AlZn₄Pt₂Si (#187)
functional: PET-OMAD-S (machine-learned potential)
wavenumber of the lowest-lying optical phonon at the Brillouin zone centre (negative if imaginary): 50.41 cm⁻¹

Ni₄Co₂Fe (#160)
functional: EAM (force field)
wavenumber of the lowest-lying optical phonon at the Brillouin zone centre (negative if imaginary): 56.65 cm⁻¹

AlZnNi₄ (#12)
functional: PBEsol
wavenumber of the lowest-lying optical phonon at the Brillouin zone centre (negative if imaginary): 101.2 cm⁻¹

MgLaZn (P-62m)
functional: PBEsol
wavenumber of the lowest-lying optical phonon at the Brillouin zone centre (negative if imaginary): 73.38 cm⁻¹

Sn₃Ru₄Sc (#139)
functional: PET-OMat-S (machine-learned potential)
wavenumber of the lowest-lying optical phonon at the Brillouin zone centre (negative if imaginary): 119.1 cm⁻¹

In₃IrCa₃Ge₂ (#189)
functional: PBEsol
wavenumber of the lowest-lying optical phonon at the Brillouin zone centre (negative if imaginary): 86.39 cm⁻¹

Sn₂InAu₄ (#55)
functional: MACE-MPA-0 (machine-learned potential)
remark: doubtful: it relaxed to a cell whose proportions differ from the given one's by over 8%
wavenumber of the lowest-lying optical phonon at the Brillouin zone centre (negative if imaginary): 19.30 cm⁻¹

Zn₂Ca₃Sr₂ (#12)
functional: PBEsol
wavenumber of the lowest-lying optical phonon at the Brillouin zone centre (negative if imaginary): 52.97 cm⁻¹

Al₂Cu₂Ni (#8)
functional: PBEsol
wavenumber of the lowest-lying optical phonon at the Brillouin zone centre (negative if imaginary): 144.5 cm⁻¹

ordered Y₂AgIn₀.₅Ga₀.₅ (#166)
functional: PBEsol
wavenumber of the lowest-lying optical phonon at the Brillouin zone centre (negative if imaginary): 47.70 cm⁻¹

AlNi₅Se₂ (#139)
functional: rVV10
wavenumber of the lowest-lying optical phonon at the Brillouin zone centre (negative if imaginary): 83.34 cm⁻¹

VLiF₄ (#65)
functional: SevenNet-l3i5 (machine-learned potential)
wavenumber of the lowest-lying optical phonon at the Brillouin zone centre (negative if imaginary): 69.35 cm⁻¹

Co6Ni3Cu (Amm2)
functional: SevenNet-0 (machine-learned potential)
wavenumber of the lowest-lying optical phonon at the Brillouin zone centre (negative if imaginary): 122.6 cm⁻¹

Fe₂Sr₂BaO₆ (#139)
functional: rigid-ion Morse (force field)
remark: not the ground state
wavenumber of the lowest-lying optical phonon at the Brillouin zone centre (negative if imaginary): 70.53 cm⁻¹

MoScC₂ (#194)
functional: PBEsol
wavenumber of the lowest-lying optical phonon at the Brillouin zone centre (negative if imaginary): 119.0 cm⁻¹

Co₂La₂Mg (#127)
functional: PET-OMat-S (machine-learned potential)
wavenumber of the lowest-lying optical phonon at the Brillouin zone centre (negative if imaginary): 41.73 cm⁻¹

Fe₃Y₂Si (#194)
functional: r2SCAN
remark: doubtful
wavenumber of the lowest-lying optical phonon at the Brillouin zone centre (negative if imaginary): 94.98 cm⁻¹

Pt₅B₂ (#15)
functional: PBEsol
wavenumber of the lowest-lying optical phonon at the Brillouin zone centre (negative if imaginary): 54.15 cm⁻¹

TaMoS3Se (Cm)
functional: rVV10
wavenumber of the lowest-lying optical phonon at the Brillouin zone centre (negative if imaginary): 100.6 cm⁻¹

Al₅Sc₄Mg (#123)
functional: PBEsol
wavenumber of the lowest-lying optical phonon at the Brillouin zone centre (negative if imaginary): 84.92 cm⁻¹

ZrY₅Sb₆ (#12)
functional: PET-MAD-S 1.6 (machine-learned potential)
wavenumber of the lowest-lying optical phonon at the Brillouin zone centre (negative if imaginary): 46.19 cm⁻¹

Al₅Cu₂Ni₃ (#65)
functional: PBEsol
wavenumber of the lowest-lying optical phonon at the Brillouin zone centre (negative if imaginary): 43.80 cm⁻¹

RhLiRb₂Br₆ (#164)
functional: SevenNet-l3i5+D3(BJ) (machine-learned potential)
wavenumber of the lowest-lying optical phonon at the Brillouin zone centre (negative if imaginary): 24.21 cm⁻¹

AuMgSb (#216)
functional: PBEsol
wavenumber of the lowest-lying optical phonon at the Brillouin zone centre (negative if imaginary): 123.4 cm⁻¹